Crystal	Symmetry	Method	Result
Ta2BS	P63/mmc	DFT-r2SCAN	colour CIELAB (L*) 73; colour CIELAB (a*) 5; colour CIELAB (b*) 6; colour CIELAB (C*) 8
GaYS3	Ama2	r2SCAN+rVV10 shifted to the HSE06 gap	onset of direct absorption at 1 per μm 3.07 eV; theoretical onset above band gap 0.23 eV; onset of direct absorption at 10 per μm 3.95 eV; direct absorption at 589 nm 0.00 per μm; efficiency of an ideal solar cell 0.5 μm thick by direct absorption 4.0 %
SnGaZnSc	Pmmm	DFT-r2SCAN	energy of formation -0.39 eV/atom
CdCsH	Cmcm	r2SCAN+rVV10	reflectance (450 nm) 20 %; reflectance (550 nm) 34 %; reflectance (633 nm) 37 %; reflectance (650 nm) 37 %
KVS2O8	R-3	r2SCAN+U	gap slope with pressure 18.3 meV/GPa; theoretical gap slope with log volume -0.39 eV; theoretical least direct gap slope with log volume -0.19 eV; log moment slope with log volume 0.01; hydrostatic bulk modulus 21.4 GPa
C26H24CdF2N8O10	P-1	r2SCAN+rVV10	electrons per atom (filled shells, N 2p) 3.5; band centre from the valence band top (filled shells, N 2p) -5.48 eV; electrons per atom (filled shells, H 1s) 0.6; band centre from the valence band top (filled shells, H 1s) -6.19 eV; electrons per atom (filled shells, F 2p) 5.2; band centre from the valence band top (filled shells, F 2p) -6.39 eV
CeRuIn	C2/m	DFT-r2SCAN	mean Bader basin volume (Ce) 21.8 Å³; mean Bader basin volume (Ru) 22.1 Å³; mean Bader basin volume (In) 24.1 Å³
ordered LiMgRhIn0.5Ga0.5	P-4m2	DFT-r2SCAN	field gradient Vzz (Li) -0.03 ×10²¹ V/m²; field gradient Vzz (In) -1.42 ×10²¹ V/m²; field gradient's asymmetry (In) 0.00; quadrupole coupling size (In) 26.6 MHz; highest NQR line (In) 4.43 MHz; field gradient Vzz (Ga) 0.87 ×10²¹ V/m²